Computed values

- ZnInGaO4 (space group R3m), interstitial W: r2SCAN (remark: the spin is unsure; a lower state may be missing; the guest may have taken a host atom's site; this charge state isn't settled) on-site magnetic moment of W in the +5 charge state, integrated over the PAW sphere 0.80 μB, on-site magnetic moment of W in the +4 charge state, integrated over the PAW sphere 1.01 μB
- diamond cubic elemental silicon, substitutional Ti, charge state q = 0: HSE06 (remark: from a small supercell, whose images affect the defect strongly) Ti–Si interatomic distance (4 closest Si neighbours) 2.49 Å, radial force constant kr between Ti and each of its 4 nearest Si neighbours 8.2 eV/Å²
- gaseous AuH, name: gold monohydride: ωB97X-D3(BJ) Hirshfeld partial charge on gold 0.05 e, Hirshfeld partial charge on hydrogen -0.05 e
- hydroxylated monoclinic ZrO2(-111), with 4.5 bridging OH per nm², reaction O-H* + Hf(NMe2)4 → O-Hf(NMe2)3* + HNMe2 (Hf(NMe2)4 = tetrakis(dimethylamido)hafnium) at a full inhibitor layer of butanal (bound by butanal + H* → C4H9O*; 3.0 per nm²), less one molecule per cell,, 1.33 nm² cell: ωB97M-V//r2SCAN+rVV10 (remark: not checked against measurements; an unconfirmed saddle) apparent barrier (transition state vs. separated reactants) -1.93 eV, surface reaction barrier starting from the adsorbed state 0.57 eV, change in transition-state energy due to the inhibitor (inhibited − uninhibited, most favorable site on each) 0.70 eV
- Sc + Y system (two neutral atoms in free space), state: lowest found, energy reference: free atoms: scalar-relativistic MP2 (remark: not checked against measurements) energy relative to the separated atoms at R = 0.4 Å 2749.7 eV, energy relative to the separated atoms at R = 0.45 Å 1952.9 eV, energy relative to the separated atoms at R = 0.5 Å 1435.0 eV, energy relative to the separated atoms at R = 0.6 Å 835.3 eV, energy relative to the separated atoms at R = 0.7 Å 511.7 eV, energy relative to the separated atoms at R = 0.8 Å 320.0 eV
- gadolinium-doped wurtzite GaN (50% of cation sites), zero pressure, one Ga24Gd24N48 SQS, single-domain state: LDA (remark: not checked against measurements) elastic constant C11 183 GPa, elastic constant C12 123 GPa, elastic constant C13 117 GPa, elastic constant C33 172 GPa, elastic constant C44 57 GPa
- amorphous In-Ga-Zn-O (In:Ga:Zn = 5:1:3), O atom (bonded to 2 In and 2 Zn; 3.25 Å from the defect) at an O vacancy holding one H (charge +1; as H on metal; the missing O was bonded to 1 Ga and 2 Zn; nearest metals Ga at 1.8 Å, Zn at 2.0 Å, Zn at 2.3 Å, Zn at 2.9 Å and Zn at 3.2 Å): r2SCAN (remark: not checked against measurements; a learned potential made the glass; without the cell's charged background, about 0.2 eV higher per unit of positive charge; with the core hole its sign may differ) initial-state O 1s core-level binding energy shift relative to the O average in the defect-free film 0.56 eV, defect-induced initial-state shift in the O 1s binding energy of the same atom 0.31 eV
- gas-phase electron-impact dissociative ionization AgCl(C2H4) + e⁻ → Cl⁺ + Ag(C2H4) + 2e⁻: CCSD(T)//ωB97X-D3(BJ) (remark: not checked against measurements) Eth (thermochemical, 0 K) 17.11 eV
- cyclo[C(CH2CH3)CH2CH2CH2CH2]* → cyclo[C(CH2CH3)CH2CH2CH2CH]* + H* on Ni-terminated δ-Ni2Si(100) (axes b < a < c): rev-vdW-DF2 (remark: this method missed its lab check) ETS − EIS, with the adsorbed reactant as initial state 0.02 eV
- HfO2-on-silicon system with (001) substrate orientation, mean line of the regular O atoms inside the amorphous HfO2 in a stack: r2SCAN ΔSCF on HSE06 geometries (remark: one small model of the interface) O 1s peak position in binding energy (zero at the Si VBM, one-point experimental calibration) 530.26 eV
- erbium-doped wurtzite AlN (41.7% of cation sites), stress-free, one Al28Er20N48 SQS, homogeneous ferroelectric reversal along the path through the layered-hexagonal nonpolar reference: LDA (remark: the same calculation in r2SCAN+rVV10 missed its lab check; real films switch at far lower fields) intrinsic coercive field from the maximum slope of the switching path, forward 12.7 MV/cm, backward intrinsic coercive field (maximum-slope estimate from the switching path) 15.3 MV/cm
- α-cristobalite SiO2(101) slab bearing 4.9 single silanols (≡Si-OH) per square nanometer of surface, band of the C-H stretch of CH bonded to two C and Ru (5 modes per cell) at the reacting site after the step O-H* + RuCp2 → O-Ru(C5H5)* + CpH, in-plane cell area of 1.6 nm²: rev-vdW-DF2 (remark: the product may have lower forms) bond length averaged over the stretching bonds 1.090 Å
- the reaction C2H5* + O* → CH3CH* + OH* on Ru(0001): optB88-vdW//rev-vdW-DF2 (remark: not checked against measurements) reaction energy at infinite separation of the adsorbed species 0.31 eV
- carbon (C) (space group Fd-3m), uniaxial tension along [111] superimposed on a constant hydrostatic tensile stress of 2 GPa, other stress components relaxed, stress and strain relative to the hydrostatic state: r2SCAN lateral strain ε_lat parallel to [1-10] at 13.8% axial extension -0.5 %, lateral strain ε_lat parallel to [1-10] at 15% axial extension -0.8 %
- O-covered RuAl(110) at a coverage of 12.0 O atoms/nm², starting from the clean surface, surface area of 1.00 nm² per cell: r2SCAN+rVV10 (remark: a rebuilt layer, which a real surface needn't reach; r2SCAN+rVV10's magnetism here may be an artefact; this coverage is unstable against its neighbours, or a lower structure was missed) mean Bader charge before modification of surface Ru bonded to 1 O of the added atoms -1.88 e, mean net atomic charge (Bader) after modification, surface Ru with 1 added O neighbours -0.58 e, pre-modification average Ru–Al back-bond distance (bonds that remain unbroken) at surface Ru sites that bind 1 added O 2.574 Å, mean bond distance from surface Ru carrying 1 added O to its back-bonded Al neighbors, intact bonds, after modification 2.706 Å
- gaseous Ru(NH2)⁺, quintet, cation of: amidoruthenium: ωB97X-D3(BJ) Hirshfeld partial charge on ruthenium 0.90 e, Hirshfeld charge of the amido ligand 0.10 e, Hirshfeld spin population on the Ru atom 3.40, Hirshfeld ρ_spin(NH2) 0.60